Calculated properties

Within PBE+D3(BJ), trigonal NbW₂MoS₈ (P3m1) is found to have a volume per atom of 18 Å^3/atom.